Calculations on (0001)-oriented wurtzite Al0.67Sc0.33N between shorted (111)-oriented platinum electrodes (8 cation planes thick, ordered alloy with zigzag chains of the rarer cation, fcc Pt strained to fit the film, abrupt single-domain model, with Ru in place of the metal of the electrode's first plane at its top interface, at the bottom electrode) with LDA on r2SCAN+rVV10 geometries (remark: the same calculation in r2SCAN+rVV10 missed its lab check; an electrode reconstructed; includes any change in the interface's bonding) yield a change in the electron barrier on polarization switching (pointing away from the electrode minus toward it) of -0.38 eV.

Calculations on a shorted metal-ferroelectric-metal structure of Pca2_1 ZrO2(001) with Zr-terminated ZrB2(0001) as top and bottom electrodes (8 cation layers thick, AlB2-type ZrB2 strained to match the film, abrupt interfaces, single domain, polarization referenced to cubic fluorite) with TASK on r2SCAN+rVV10 geometries (remark: the same calculation in r2SCAN+rVV10 missed its lab check; includes any change in the interface's bonding) yield a change in the electron barrier on polarization switching (pointing away from the electrode minus toward it) of 0.38 eV.

Calculations on a shorted capacitor of wurtzite AlN (0001) between Pt(111) electrodes (8 cation planes thick, fcc Pt strained to fit the film, abrupt single-domain model, with 1 N removed and 1 O added for each outermost cation at its top interface, at the top electrode) with RPBE on r2SCAN+rVV10 geometries (remark: the same calculation in r2SCAN+rVV10 missed its lab check; an electrode reconstructed; includes any change in the interface's bonding) yield a change in the electron barrier on polarization switching (pointing away from the electrode minus toward it) of 1.85 eV.

Calculations on a shorted Hf0.5Zr0.5O2-based FeCAP (Pca21 phase, (111) orientation) with Pt(111) electrodes (6 cation planes thick, ordered alloy, fcc Pt strained to fit the film, abrupt single-domain model, polarization counted from cubic fluorite, with Ta in place of all the outermost cations and 1/2 O added for each outermost cation at its top interface, at the bottom electrode) with r2SCAN+rVV10 (remark: this method missed its lab check; an electrode reconstructed; includes any change in the interface's bonding) yield a change in the electron barrier on polarization switching (pointing away from the electrode minus toward it) of -0.08 eV and an effective screening length of -0.012 Å.

Calculations on a polar Pca2_1 Hf0.5Zr0.5O2(001) slab between the (110) faces of two molybdenum electrodes shorted together (8 cation planes thick, ordered alloy, bcc Mo strained to fit the film, abrupt single-domain model, polarization counted from cubic fluorite, with Al in place of the metal of the electrode's first plane at its top interface, at the bottom electrode) with r2SCAN+rVV10 (remark: this method missed its lab check; an electrode reconstructed; includes any change in the interface's bonding) yield a change in the electron barrier on polarization switching (pointing away from the electrode minus toward it) of -0.03 eV and an effective screening length of -0.003 Å.

Calculations on a shorted metal-ferroelectric-metal structure of Pca2_1 ZrO2(001) with Ti-terminated TiN(111) as top and bottom electrodes (8 cation planes thick, rock-salt TiN strained to fit the film, abrupt single-domain model, polarization counted from cubic fluorite, with 1/2 O removed and 1/2 F added for each outermost cation at its top interface, at the top electrode) with PBEsol on r2SCAN+rVV10 geometries (remark: the same calculation in r2SCAN+rVV10 missed its lab check; a band edge is near the Fermi level in r2SCAN+rVV10, so carriers may spill into the film; electrons in the film probably pin an interface's barrier; includes any change in the interface's bonding) yield a change in the electron barrier on polarization switching (pointing away from the electrode minus toward it) of 0.04 eV.

Calculations on a shorted capacitor of wurtzite Zn0.67Mg0.33O (0001) between N-ended MoN(0001) electrodes (8 cation planes thick, ordered alloy with zigzag chains of the rarer cation, NiAs-type MoN strained to fit the film, abrupt single-domain model) with r2SCAN+rVV10 (remark: this method missed its lab check; an electrode reconstructed; carriers spilled into the film in r2SCAN+rVV10, so barriers and fields reflect a pinned band edge, not the interface; includes any change in the interface's bonding) yield a change in the electron barrier on polarization switching (pointing away from the electrode minus toward it) of 0.51 eV and an effective screening length of 0.028 Å.

With RPBE on r2SCAN+rVV10 geometries, we obtain for a shorted capacitor of tetragonal (P4mm) PbZr0.5Ti0.5O3 (001) between Pt(001) electrodes (16 cation planes thick, ending in (Zr,Ti)O2 below and PbO above, ordered alloy, fcc Pt strained to fit the film, abrupt single-domain model, at the top electrode) (remark: the same calculation in r2SCAN+rVV10 missed its lab check; includes any change in the interface's bonding) a change in the electron barrier on polarization switching (pointing away from the electrode minus toward it) of 0.76 eV.

Calculations on a shorted capacitor of wurtzite Al0.67Sc0.33N (0001) between Ti-ended TiN(111) electrodes (8 cation planes thick, ordered alloy with zigzag chains of the rarer cation, rock-salt TiN strained to fit the film, abrupt single-domain model, with Mo in place of the metal of the electrode's first plane at its top interface, at the bottom electrode) with PBEsol on r2SCAN+rVV10 geometries (remark: the same calculation in r2SCAN+rVV10 missed its lab check; the electrode is strained by up to 5.6%; an electrode reconstructed; includes any change in the interface's bonding) yield a change in the electron barrier on polarization switching (pointing away from the electrode minus toward it) of -0.91 eV.

With r2SCAN+rVV10, we obtain for a shorted capacitor of wurtzite AlN (0001) on Pt(111) and under Ti-ended TiN(111) (8 cation planes thick, fcc Pt and rock-salt TiN strained to fit the film, abrupt single-domain model, at the bottom electrode) (remark: this method missed its lab check; an electrode reconstructed; includes any change in the interface's bonding) a change in the electron barrier on polarization switching (pointing away from the electrode minus toward it) of -0.04 eV and an effective screening length of -0.001 Å.

Calculations on a shorted capacitor of wurtzite Al0.75Y0.25N (0001) between N-ended HfN(111) electrodes (8 cation planes thick, ordered alloy with zigzag chains of the rarer cation, rock-salt HfN strained to fit the film, abrupt single-domain model) with r2SCAN+rVV10 (remark: this method missed its lab check; an electrode reconstructed; includes any change in the interface's bonding) yield a change in the electron barrier on polarization switching (pointing away from the electrode minus toward it) of 0.80 eV and an effective screening length of 0.032 Å.

Calculations on FE Hf0.5Zr0.5O2(001) (Pca2_1) between Si-terminated CoSi2(001) plates with no voltage across them (8 cation planes thick, ordered alloy, fluorite-type CoSi2 strained to fit the film, abrupt single-domain model, polarization counted from cubic fluorite, with 1/2 H added for each outermost cation at its top interface, at the top electrode) with PBEsol with a finer k-mesh on r2SCAN+rVV10 geometries (remark: the same calculation in r2SCAN+rVV10 missed its lab check; the electrode is strained by up to 5.1%; includes any change in the interface's bonding) yield a change in the electron barrier on polarization switching (pointing away from the electrode minus toward it) of 0.25 eV.

With TASK on r2SCAN+rVV10 geometries, we obtain for a shorted metal-ferroelectric-metal structure of Pca2_1 HfO2(001) with Ti-terminated TiN(111) as top and bottom electrodes (8 cation planes thick, rock-salt TiN strained to fit the film, abrupt single-domain model, polarization counted from cubic fluorite, with 1 O added for each outermost cation at its top interface, at the top electrode) (remark: the same calculation in r2SCAN+rVV10 missed its lab check; includes any change in the interface's bonding) a change in the electron barrier on polarization switching (pointing away from the electrode minus toward it) of 0.89 eV.

Calculations on a shorted MFM stack of RuAl(110)/o-Hf0.5Zr0.5O2(001) (Pca21)/RuAl(110) (8 cation planes thick, ordered alloy, CsCl-type RuAl strained to fit the film, abrupt single-domain model, polarization counted from cubic fluorite, with 1/2 O removed and 1/2 F added for each outermost cation at its top interface, at the bottom electrode) with PBEsol with a finer k-mesh on r2SCAN+rVV10 geometries (remark: the same calculation in r2SCAN+rVV10 missed its lab check; includes any change in the interface's bonding) yield a change in the electron barrier on polarization switching (pointing away from the electrode minus toward it) of -0.03 eV.

Calculations on a polar Pca2_1 HfO2(001) slab between the (111) faces of two platinum electrodes shorted together (8 cation layers thick, fcc Pt strained to match the film, abrupt interfaces, single domain, polarization referenced to cubic fluorite) with RPBE on r2SCAN+rVV10 geometries (remark: the same calculation in r2SCAN+rVV10 missed its lab check; the electrode is strained by up to 6.2%; an electrode reconstructed; includes any change in the interface's bonding) yield a change in the electron barrier on polarization switching (pointing away from the electrode minus toward it) of -0.54 eV.

Calculations on a shorted capacitor of wurtzite AlN (0001) between Ru(0001) electrodes (8 cation planes thick, hcp Ru strained to fit the film, abrupt single-domain model, with 2/3 N added for each outermost cation at its top interface, at the bottom electrode) with RPBE on r2SCAN+rVV10 geometries (remark: the same calculation in r2SCAN+rVV10 missed its lab check; includes any change in the interface's bonding) yield a change in the electron barrier on polarization switching (pointing away from the electrode minus toward it) of -0.07 eV.

Calculations on a shorted capacitor of polar (Pca21) Hf0.5Zr0.5O2 (001) between V(111) electrodes (8 cation planes thick, ordered alloy, bcc V strained to fit the film, abrupt single-domain model, polarization counted from cubic fluorite) with RPBE on r2SCAN+rVV10 geometries (remark: the same calculation in r2SCAN+rVV10 missed its lab check; an electrode reconstructed; includes any change in the interface's bonding) yield a change in the electron barrier on polarization switching (pointing away from the electrode minus toward it) of -0.21 eV.

With LDA on r2SCAN+rVV10 geometries, we obtain for a shorted capacitor of polar (Pca21) ZrO2 (001) between RhAl(110) electrodes (8 cation planes thick, CsCl-type RhAl strained to fit the film, abrupt single-domain model, polarization counted from cubic fluorite) (remark: the same calculation in r2SCAN+rVV10 missed its lab check; includes any change in the interface's bonding) a change in the electron barrier on polarization switching (pointing away from the electrode minus toward it) of -0.49 eV.

Calculations on a shorted metal-ferroelectric-metal structure of Pca2_1 ZrO2(001) with Zr-terminated ZrN(111) as top and bottom electrodes (8 cation monolayers, rocksalt ZrN epitaxially strained to the ferroelectric, atomically sharp interfaces, monodomain, P referenced to the Fm-3m fluorite phase) with TASK on r2SCAN+rVV10 geometries (remark: the same calculation in r2SCAN+rVV10 missed its lab check; the electrode is strained by up to 6.2%; a band edge is near the Fermi level in r2SCAN+rVV10, so carriers may spill into the film; electrons in the film probably pin an interface's barrier; includes any change in the interface's bonding) yield a change in the electron barrier on polarization switching (pointing away from the electrode minus toward it) of 0.84 eV.

Calculations on a shorted thin-film capacitor of wurtzite-structured Ga0.67Sc0.33N(0001) with V-terminated VN(111) as top and bottom electrodes (single-domain film of 8 cation layers, zigzag-chain ordering of the minority cation, NaCl-type VN coherently strained to the film) with spin-polarized r2SCAN+rVV10 on geometries relaxed without spin (remark: the same calculation in r2SCAN+rVV10 missed its lab check; an interface reacted; rough, as the potential in the film isn't linear; includes any change in the interface's bonding) yield a change in the electron barrier on polarization switching (pointing away from the electrode minus toward it) of -0.04 eV.

With LDA on r2SCAN+rVV10 geometries, we obtain for a polar tetragonal (P4mm) PbZr0.5Ti0.5O3(001) slab between the (001) faces of two short-circuited gold electrodes (16 cation planes thick, ending in (Zr,Ti)O2 below and PbO above, ordered alloy, fcc Au strained to fit the film, abrupt single-domain model, at the bottom electrode) (remark: the same calculation in r2SCAN+rVV10 missed its lab check; sensitive to the k-mesh; includes any change in the interface's bonding) a change in the electron barrier on polarization switching (pointing away from the electrode minus toward it) of 1.18 eV.

Calculations on a shorted metal-ferroelectric-metal structure of Pca2_1 Hf0.5Zr0.5O2(001) with Ti-terminated TiN(111) as top and bottom electrodes (8 cation planes thick, ordered alloy, rock-salt TiN strained to fit the film, abrupt single-domain model, polarization counted from cubic fluorite, with Ru in place of the metal of the electrode's first plane at its top interface, at the bottom electrode) with spin-polarized r2SCAN+rVV10 on geometries relaxed without spin (remark: the same calculation in r2SCAN+rVV10 missed its lab check; includes any change in the interface's bonding) yield a change in the electron barrier on polarization switching (pointing away from the electrode minus toward it) of 0.78 eV.

Calculations on a shorted metal-ferroelectric-metal structure of Pca2_1 Hf0.5Zr0.5O2(001) with Ta-terminated TaN(111) as top and bottom electrodes (abrupt monodomain MFM stack, ordered alloy of 8 cation layers, rs-TaN strained to the ferroelectric's lattice, P with respect to cubic fluorite) with PBEsol on r2SCAN+rVV10 geometries (remark: the same calculation in r2SCAN+rVV10 missed its lab check; an electrode reconstructed; includes any change in the interface's bonding) yield a change in the electron barrier on polarization switching (pointing away from the electrode minus toward it) of -0.76 eV.

Calculations on a polar Pca2_1 ZrO2(001) slab between the (110) faces of two tungsten electrodes shorted together (8 cation planes thick, bcc W strained to fit the film, abrupt single-domain model, polarization counted from cubic fluorite, with 1/2 O removed and 1/2 N added for each outermost cation at its top interface, at the bottom electrode) with RPBE on r2SCAN+rVV10 geometries (remark: the same calculation in r2SCAN+rVV10 missed its lab check; includes any change in the interface's bonding) yield a change in the electron barrier on polarization switching (pointing away from the electrode minus toward it) of -0.35 eV.